Crystal	Symmetry	Case	measured	Functional	Remark	Result
Ta<sub>5</sub>Ti<sub>3</sub>C<sub>8</sub>	No. 21	W<sub>Ti</sub> (site 2 of 2), 1 in 6	-	r²SCAN	-	substitutional energy 2.59 eV
HfNbCSn	P-3m1	neutral C vacancy (next to 6 Hf), 32-atom cell	-	r²SCAN	-	N(E) within ~0.4 eV of E<sub>F</sub> 0.430 states/eV per atom
MgPbS<sub>2</sub>	No. 166	(11-20) slab, 9.7 Å film	-	HSE06	-	CBM depth below vacuum 3.31 eV
Ti<sub>2</sub>Pt<sub>3</sub>Cu<sub>3</sub>	No. 155	(10-10) slab, 6.1 Å film	-	PBEsol	-	surface formation energy 2.08 J/m2
β-uranium disilicide	No. 191	-	USi2 (phase not stated): formation enthalpy -31 kcal/mol (298 K)	LDA	doubtful: it includes the strain energy of another functional's geometry	E<sub>f</sub> -0.25 eV atom⁻¹
orthorhombic CaGe<sub>2</sub>O<sub>5</sub>	-	vanadium on the Ge site (6-fold site), 1 in 8	-	PBEsol	-	total spin magnetic moment of the cell 1 μB; maximum site-projected spin moment 0.794 μB
MgMn<sub>2</sub>SnO<sub>6</sub>	No. 146	Sn<sub>Mn</sub><sup>0</sup> (site 1 of 2), 40-atom cell, from the pure elements	-	LDA	doubtful: it includes the strain energy of another functional's geometry	E<sub>f</sub> 0.79 eV
IrAl6Si2	P31m	-	-	HISS	doubtful	N(E) within ~0.4 eV of E<sub>F</sub> 0.198 states/eV per atom
purple plague (AuAl<sub>2</sub>)	-	Sn<sub>Al</sub>, 1 in 16	-	LDA	-	N(E) within ~0.4 eV of E<sub>F</sub> 0.273 states/eV per atom
Tl<sub>2</sub>Cu<sub>2</sub>ZrS<sub>4</sub>	No. 12	-	-	PET-MAD-S 1.6 (machine-learned potential)	-	E<sub>f</sub> -0.93 eV atom⁻¹
Pt<sub>4</sub>AuCu	No. 123	(110) slab, 5.9 Å film	-	vdW-DF3-opt2	-	work function Φ 5.74 eV
PbSnTe<sub>2</sub>	No. 160	(11-20) slab, 8.8 Å film	-	r²SCAN	-	ionization potential (IP) 4.75 eV
Ba3NiO4	R-3c	F substituting for O (next to 6 Ba), 1 in 16	-	r²SCAN	-	unit cell dimension a 7.824 Å; unit cell dimension c 16.67 Å; avg. dopant–NN distance (6 neighbors) 2.824 Å; ΔV/V (per-atom volumes) -0.129 %
ScPt<sub>3</sub>Al<sub>2</sub>	No. 194	-	-	PBEsol	-	E<sub>f</sub> -1.16 eV atom⁻¹
Ag3AuSn	Cm	-	-	PBEsol	-	average volume per atom 17.9 A^3/atom
Ti<sub>4</sub>MnIr	-	(110) surface slab, about 8 Å thick, with Co for the outermost Ir	-	HSE06	-	calculated band gap 0.00 eV
SrBa<sub>2</sub>PbTe<sub>4</sub>	No. 10	-	-	SevenNet-l3i5 (machine-learned potential)	-	average volume per atom 40.4 A^3/atom
barium magnesium fluoride	No. 36	(010) slab, 14.6 Å film	-	HSE12	-	CBM depth below vacuum 0.79 eV
Co<sub>3</sub>Cu<sub>4</sub>	No. 44	-	-	PBEsol	-	average volume per atom 10.9 A^3/atom
SrLaCuSe<sub>3</sub>	No. 11	-	-	PBEsol	without LO-TO splitting	highest optical phonon frequency at Γ 193 1/cm
Nb<sub>5</sub>Al	No. 65	(010) slab, 20.4 Å film	-	HSEsol	-	calculated band gap 0.00 eV
Ti<sub>2</sub>Sn	No. 194	-	-	r2SCAN+SOC	-	N(E) within ~0.4 eV of E<sub>F</sub> 0.774 states/eV per atom
TaSn<sub>2</sub>S<sub>4</sub>Se<sub>2</sub>	No. 8	two-dimensional (2D) nanosheet, 1 layer	-	rVV10	-	average nearest-neighbor distance 2.560 Å; thickness t measured between outermost atomic centres 3.379 Å; unit cell dimension a 3.683 Å; b lattice parameter 19.98 Å
La<sub>2</sub>Pt<sub>3</sub>InGe<sub>4</sub>	No. 115	La<sub>Pt</sub><sup>0</sup> (4-fold site), 30-atom cell	-	HSEsol	-	N(E) within ~0.4 eV of E<sub>F</sub> 0.316 states/eV per atom